Calculated properties

reaction in water in which H2O2, acting with HF, oxidizes the Si–Ge bond of Si(GeH3)2(OH)-GeH3 (a molecular model of SiGe), extra explicit H2O: 3, etchant: 1 M and preassociated, oxidation: multistep / LC-ωPBE-D3(BJ)/SMD//B3LYP-D4 (remark: this method missed its lab check; a structure keeps a stray imaginary mode; ωB97M-V's barriers for Ge and SiGe are far above those from measured etch rates) / ΔG‡(25 °C, largest rise from reactants or any earlier minimum) 110.5 kJ/mol / log10 k (Eyring, per bond, k in s⁻¹, 25 °C, 1 M preassociated etchant) -6.6
the aqueous cleavage of the Y-O bond of YF2(H2O)-OY(OH)2(H2O) (a cluster model of Y2O3) by HF2⁻, 3 further explicit waters, etchant at 1 mol/L, a path on which the metal first binds the new group / ωB97M-V/SMD//B3LYP-D4 (remark: this method missed its lab check; another path, with a much lower barrier, may be taken instead; the metal has fewer neighbors than in many solids, so may react far more easily than its film; the metal may hold too few waters; ωB97M-V's barriers on metals are below measured ones; forms with a further bridge, which can be much lower, were left out) / ΔG‡(25 °C, largest rise from reactants or any earlier minimum) 28.6 kJ/mol / log10 of the Eyring rate constant per bond (s⁻¹) at 25 °C and 1 M etchant 7.8
oxidation of the Si–Ge bond in the SiGe cluster model Si(OH)3-Ge(GeH3)3 by H2O2 in aqueous solution, 1 M etchant, 3 extra explicit solvent waters, competing path to the lowest found, oxidation in multiple steps / PBE0-D3(BJ)/SMD//B3LYP-D4 (remark: this method missed its lab check; ωB97M-V's barriers for Ge and SiGe are far above those from measured etch rates) / ΔG‡(25 °C, largest rise from reactants or any earlier minimum) 87.8 kJ/mol
aqueous-phase acidic hydrolysis of the silicon–nitrogen bond by H3O⁺ in silicon nitride modeled as the Si(NH2)3-NH2 cluster, no additional explicit H2O molecules, 1 mol/L etchant, associative route / LC-ωPBE-D3(BJ)/SMD//B3LYP-D4 (remark: this method missed its lab check; with so few waters the barrier may be far off; ωB97M-V's Si-N barriers are far below those from measured etch rates) / ΔG‡(25 °C, largest rise from reactants or any earlier minimum) 59.7 kJ/mol / log10 of the Eyring rate constant per bond (s⁻¹) at 25 °C and 1 M etchant 2.3